According to rev-vdW-DF2, the reaction Ti(N(CH3)2)4* → Ti(N(CH3)2)3* + N(CH3)2* on Si-terminated C54-TiSi2(111) precovered with 7.7 CH3 per nm² (1.82 nm² cell) (remark: this method missed its lab check on clean surfaces' barriers; the surface itself rearranges; the barrier may be too high, as the path starts above the reactants' lowest state; the layer rearranges into a higher form than its reference, and a lower one may exist) has an activation barrier from the adsorbed reactant of 2.31 eV. At the DD-RSH-CAM level, rhodium on the aluminum site in ordered In0.5Al0.5P (P-4m2, no. 115) (remark: less sure for a partly filled d or f shell; a lower state may be missing) shows a transition level above valence band (+1/0) of 0.48 eV, a transition level below conduction band (+1/0) of 1.90 eV, a transition level above valence band (0/-1) of 1.00 eV and a transition level below conduction band (0/-1) of 1.37 eV.